trigonal PdPt$_5$ (P$\bar{3}$m1), interstitial carbon atom ($\mathrm{C_{i}}$); r2SCAN meta-GGA; binding energy E$_b$ of one inserted C atom -0.53 eV; change in cell volume induced by one extra carbon atom 7.4 Å3; change in the cell's net magnetic moment due to a single carbon interstitial -3.54 Bohr magnetons
monoclinic Ni$_4$GaGe$_3$ (Pm), interstitial carbon atom ($\mathrm{C_{i}}$); DFT (PBEsol); binding energy E$_b$ of one inserted C atom -2.80 eV; change in cell volume induced by one extra carbon atom 9.4 Å3; change in the cell's net magnetic moment due to a single carbon interstitial 0.00 Bohr magnetons